Simulation summary

Crystal  Space group  Case  Theory  net Bader charge on O in the ground state [e]  Defect-induced change in the Bader charge on oxygen [e]
ordered Hf0.5Zr0.5O2  Pc, No. 7  La–Ta complex (LaHf–TaHf), polar orthorhombic phase, Hf and Zr in alternate (001) planes, charge 0, atom: O with 1 Zr at 2.02 Å, 1 Hf at 2.05 Å and 1 La at 2.22 Å, 2.2 Å from the defect  DFT (r2SCAN)  -1.30  0.02